Formula  Case  Method  Remark  Quadrupole coupling C_Q of ¹⁷O [MHz]  Field-gradient asymmetry η
a-In–Ga–Zn–O with cation ratio In:Ga:Zn = 3:1:2  O atom (neighbours Ga at 1.81 Å (which has 4 O), Zn at 1.90 Å (5 O), In at 2.23 Å (6 O); 3.4 Å from the defect) at an O vacancy (charge 0; the missing O was bonded to 2 In and 1 Ga; nearest metals In at 1.7 Å, In at 2.3 Å, Ga at 2.4 Å, Ga at 3.1 Å and Zn at 3.5 Å)  DFT (r2SCAN)  such values missed their lab check; a learned potential made the glass; it may ionize in a larger cell  4.17  0.34